compound  case  theory  remark  result
ordinary Ga–O bond in the vicinity of the interface of amorphous HfO2 on amorphous InGa3Zn2O8  1.6 Å into the amorphous InGa3Zn2O8 from interface 2, total charge 0, reaction: among the atoms of Ga-O + H2, a step that breaks Ga-O, In-O, In-O, Hf-O, Hf-H and H-H and forms In-H, O-Hf and O-H  r²SCAN+rVV10  one path at one site in one model; the products have a lower arrangement; not checked against measurements  final-state energy relative to the isolated neutral site and gas-phase H2 1.77 eV
beta-Si3N4 (0001) with 6.0 OH and 6.0 NH groups per nm²  reaction O-H* + Ru(cymene)(chd) → O-Ru(cymene)(chd·H)* (Ru(cymene)(chd) = (1,3-cyclohexadiene)(p-cymene)ruthenium), 1.50 nm² cell  ωB97M-V//r²SCAN+rVV10  r2SCAN+rVV10 missed its lab check on barriers; a lower path may exist; the slab has a lower form  reaction barrier from the adsorbed state 1.73 eV; apparent activation energy relative to the separated reactants 0.71 eV